DFT results

Crystal  Space group  Case  Theory  Remark  Result
low-density non-crystalline InGaZnO4 (mass density 5.24 g/cm³)  -  O atom (bonded to 3 In and 1 Zn; 3.34 Å from the defect) at interstitial H (charge +1; as a hydroxyl; nearest metals Zn at 2.4 Å, In at 2.5 Å, In at 2.7 Å, In at 2.7 Å and Zn at 3.6 Å)  r²SCAN  not checked against measurements; a learned potential made the glass; without the cell's charged background, about 0.2 eV higher per unit of positive charge; with the core hole its sign may differ  initial-state O 1s core-level shift (CLS) from the mean O binding energy in the defect-free film 0.47 eV; change in the atom's initial-state O 1s binding energy on introducing the defect 0.24 eV
GaN (wurtzite), La content 33.3% of cation sites  -  (0001) film, +2% epitaxial strain, one Ga32La16N48 SQS supercell, single-domain state  LDA  not checked against measurements; functionals disagree widely  piezoelectric stress coefficient e33 1.45 C/m2
CoSi (301) surface  P2_13  outer planes as cut: Si/Si/Co/Co at depths of 0.0/0.1/0.4/0.6 Å  optB88-vdW//rev-vdW-DF2  not checked against measurements  surface formation energy 2.38 J/m2
cubic diamond (C)  -  substitutional niobium dopant (Nb_C), lowest formation energy configuration for each q  DD-r²SCAN  -  lowest principal value of the force dipole tensor at defect charge q = 0 (positive when it dilates the crystal) 41.5 eV; middle principal value of the elastic dipole tensor Pij at q = 0 (positive = expands the crystal) 41.5 eV; maximum eigenvalue of the elastic dipole tensor Pij for q = 0 (positive = expansive) 51.4 eV
loss of NH2⁺ from gaseous SiF2(NH2)2⁺ to leave neutral SiF2(NH2)  -  -  ωB97M-V//ωB97X-D3(BJ)  not checked against measurements  dissociation energy at 0 K 6.47 eV
volume diffusion of Co in BCC Nb  -  -  RPBE  the same calculation in r2SCAN missed its lab check  migration barrier of the Co interstitial or interstitialcy 0.05 eV
gas-phase dissociative electron attachment e⁻ + CH3CO → CH2=C=O + H⁻  -  parent molecule: acetyl radical  ωB97M-V//ωB97X-D3(BJ)  not checked against measurements  thermochemical threshold at 0 K 0.99 eV
SrTiO3 perovskite  -  (001) film at +2% biaxial strain, space group Ima2, pseudocubic axes a ≤ b  r²SCAN+rVV10  not checked against measurements; the cell is polar, so this may be a frozen ferroelectric's response; omits the quantum motion that keeps real SrTiO3 non-polar  formal-charge ionic polarization 24.1 μC/cm2
In  I4/mmm  r²SCAN geometry  GGA-PBEsol  -  ballistic conductance per unit area across the (001) plane 1.05 ×10¹⁵ S/m²; ballistic conductance per unit area across the (100) plane 0.971 ×10¹⁵ S/m²; ballistic conductance per unit area across the (110) plane 1.04 ×10¹⁵ S/m²; ballistic conductance per unit area across the (101) plane 1.01 ×10¹⁵ S/m²; ballistic conductance per unit area across the (111) plane 1.02 ×10¹⁵ S/m²
zincite (ZnO)  -  copper replacing zinc (Cu_Zn), charge 0, spin 1/2, about Cs symmetry, nucleus: Zn with 4 O at 1.97 to 1.98 Å, 3.22 Å from the atom with the most spin, mean of 2 alike  DD-PBE0 on HSE06 geometries  its structure isn't quite that of the measured centre; the isotropic part lacks core polarization  a_iso(⁶⁷Zn) 0.68 MHz; ⁶⁷Zn dipolar hyperfine coupling T (A∥ = a_iso + 2T) 0.36 MHz
YAG (Y3Al5O12)  Ia-3d  Si on O's site  DD-RSH-CAM  a further charge may be stable  upper limit of the stable charge-state range 6 e; lowest stable charge state -2 e
reactant complex of the gas-phase reaction Si(CH3)2(N(CH3)2)2 + SiH3NHSiH3 → Si(CH3)2(N(CH3)2)(N(SiH3)2) + HN(CH3)2  -  singlet; second reactant: a molecular model of an imide bridge; surface modeled: silicon nitride  ωB97X-D3(BJ)  -  H–N distance (bond formed in the reaction) 2.00 Å; H-N MBO (bond formed on reaction) 0.07